At the rev-vdW-DF2 level, the band of the O-H stretch of OH bonded to Si (one mode per cell) at the reacting site before the step O-SiMe3* + AlMe2(OiPr) → O-AlMe(OiPr)* + SiMe4 (earlier: SiMe3(NMe2) binds at O-H and loses NMe2 as HNMe2) on α-cristobalite SiO2(101) surface with 4.9 single silanol groups per nm² (1.6 nm² cell) (remark: not checked against measurements) shows an IIR per cell (E ⊥ surface) of 27 km/mol.